Simulation summary

rhombohedral Pb3CdS2Se2 (R3m); SevenNet-0 (machine-learned potential); volume 26.8 Å³/atom
rhombohedral MgCd3SSe3 (R3m), +1% biaxial strain in the (0001) plane; TASK; computed smallest direct gap 2.393 eV
tetragonal InGa2Al3P6 (P-4m2), at 1.5 GPa; DFT-r2SCAN; volume 20.8 Å³/atom
hexagonal PtPd (P-6m2); DFT-HSE06; computed band gap 0.00 eV